{"compound": "clean Rh(111)", "system": "surface Rh atom (bonded to 9 Rh, and to O and C of the adsorbate; level with the adsorbate-free surface's top heavy atom) beside the adsorbed product of the step CoCp(CO)2 → Co(C5H5)(CO)* + CO*, coverage 1.01 per nm²", "method": "RPBE ΔSCF on r²SCAN+rVV10 geometries", "remark": "its lab check passed, but had no case like this; the product may have lower forms", "binding energy Eb of the rhodium 3d5/2 level with respect to the Fermi energy after calibration to one experimental line [eV]": 307.02, "EB(Rh 3d5/2) − EB(substrate Rh 3d5/2) [eV]": -0.20}